First-principles data

KLi₂As [Pmmn]; r2SCAN+rVV10; volume per atom 23 Å3/atom
PbNb₂O₆ [C2/c]; r2SCAN; ρ 6.83 g/cm3; E_compound − E_competing phases -16 meV atom⁻¹; cohesion energy 6.24 eV/atom [expt.: PbNb2O6 (phase not stated): density = 6.6 g/cm³ (298 K)]
RbP₃O₈ [P3̄]; r2SCAN; formation energy from the elements -2.3 eV/atom
scheelite-type LuAsO₄; r2SCAN; bulk elastic modulus 170 GPa
AgCdAlTe₃ [Cm]; r2SCAN; volume per atom 32 Å3/atom
tetragonal spinel Mn₂TiO₄; r2SCAN+U; maximum on-site magnetic moment 4.19 μ_B; saturation magnetization 0.00 T; min(E_non-FM) − EFM -42 meV per magnetic atom [expt.: ordered moment = 4.8 μB (α, for Mn, Mn II and Mn III sites, neutron diffraction); Mn2TiO4 (spinel, Fd-3m): saturation moment per atom = 0.071 μB (4.2 K, saturation)]
CaHo₂ZrN₄ [Fmm2], (1 1 1) slab; r2SCAN; surface formation energy 1.5 J m⁻²
K₂CdO₂ [Pbcn]; r2SCANh; computed direct gap Eg^dir 2.62 eV; ρ 3.90 g/cm3; E_compound − E_competing phases -20 meV atom⁻¹